First-principles data

SevenNet-l3i5 (machine-learned potential) predicts that substitutional C on the N site in Ge3N4 (I-43d, no. 220) (1 in 16) has an energy of substitution of 2.03 eV.
LDA predicts that substitutional Cl on the Te site (site 3 of 3) in a sheet of Sb4Se3Te3 (1 in 6) has an energy of substitution of -0.42 eV.
PBEsol gives Pb substituting for Sb in a sheet of ScSbSeTe2 (1 in 7) (remark: doubtful) an energy of substitution of -0.57 eV.
PBEsol gives substitutional Mo on the Mn site in MnPdGe (P-62m, no. 189) (1 in 9) an energy of substitution of 0.42 eV.
PW91 gives substitutional Au on the Zn site in ZnGa2O4 (I41/amd, no. 141) (1 in 4) (remark: doubtful: it includes the strain energy of another functional's geometry) an energy of substitution of 5.26 eV.
PBE+D3(BJ) predicts that Cl substituting for O (site 3 of 4) in K6Si2O7 (P21/c) (1 in 14) (remark: doubtful: it includes the strain energy of another functional's geometry) has an energy of substitution of 3.67 eV.
r²SCAN predicts that substitutional Te on the Se site in Rb5CuSe3 (P31m, no. 157) (1 in 9) has an energy of substitution of 0.23 eV.
MACE-MPA-0+D3(BJ) (machine-learned potential) predicts that V substituting for Mo in W2MoS6 (P1) (1 in 4) has an energy of substitution of 0.14 eV.
PBEsol gives substitutional Pb on the Sb site (site 1 of 3) in a sheet of BiSb3Se2Te4 (1 in 6) (remark: doubtful) an energy of substitution of 0.22 eV.
PBEsol gives Ga substituting for Ge (site 3 of 6) in Ge6SiC (P3m1) (1 in 24) an energy of substitution of 0.13 eV.
PBE+D3(BJ) predicts that substitutional Bi on the Se site (next to 3 Ti) in HfTiSe4 (P-3m1, no. 164) (1 in 16) has an energy of substitution of 1.81 eV.
PBE predicts that substitutional As on the Ge site (next to 2 Si and 2 Sn) in SnSi3Ge4 (Amm2, no. 38) (1 in 16) (remark: doubtful) has an energy of substitution of 0.15 eV.
LDA predicts that substitutional As on the S site in wurtzite CdS (P63mc, no. 186) (1 in 24) (remark: doubtful: it includes the strain energy of another functional's geometry) has an energy of substitution of 2.50 eV.
SevenNet-0 (machine-learned potential) gives substitutional As on the O site (next to 2 Hf) in Ba2HfZrO6 (P4/mmm, no. 123) (1 in 18) an energy of substitution of 7.07 eV.
PBE+D4 gives substitutional P on the C site (site 1 of 5) in 15R-SiC (R3m, no. 160) (1 in 20) (remark: doubtful: it includes the strain energy of another functional's geometry) an energy of substitution of 2.55 eV.
AM05 gives Ge substituting for Al in B2 AlNi (Pm-3m) (1 in 16) (remark: doubtful: it includes the strain energy of another functional's geometry) an energy of substitution of 0.80 eV.